DFT results

1. CsCl-type osmium monosilicide: GGA-PBEsol density of states within about 0.4 eV of the Fermi energy 0.163 states/eV per atom, modulus of rigidity (Hill average) 141.3 GPa, Hill-averaged Young's modulus 369.0 GPa, stiffness matrix element C11 615.9 GPa, stiffness matrix element C12 167.4 GPa, stiffness matrix element C44 102.8 GPa
2. pyrite-type rhodium diselenide: GGA-PBE density of states within about 0.4 eV of the Fermi energy 0.673 states/eV per atom
3. Zr4C3N (space group Pm-3m): DFT-LDA density of states within about 0.4 eV of the Fermi energy 0.200 states/eV per atom, E_mix (ref. ZrC and ZrN, both Fm-3m) -38.67 meV/atom
4. AgCuBr2 (space group P4/mmm, no. 123): GGA-PBEsol density of states within about 0.4 eV of the Fermi energy 0.241 states/eV per atom, modulus of rigidity (Hill average) 12.14 GPa, Hill-averaged Young's modulus 34.07 GPa, Γ-point frequency of the computational cell's topmost phonon branch 164.5 cm-1, Poisson's ratio (Hill) 0.403, isotropic aggregate VP 3.360 km/s